r2SCAN+rVV10 run on Zn2InBi5 (Cm, No. 8), (20-1) face (remark: perhaps lowered by a distortion) finished: E_surf = 0.46 J m⁻²
DFT-r2SCAN run on W3Mn3B4 (Amm2, No. 38), (011) face finished: E_surf = 2.94 J m⁻²